Simulation summary

Task: estimate the HSE06 hybrid DFT result for a MgS2(001) slab (Pa-3, No. 205) (9.1-Å-thick slab).
Answer: CBM depth below vacuum 2.7 eV

Task: estimate the vdW-DF-cx result for a LaPdAuGe2(100) slab (P4/nmm, No. 129) (6.6-Å-thick slab).
Answer: density of states N(E) averaged over approximately EF ± 0.2 eV 0.734 states/eV per atom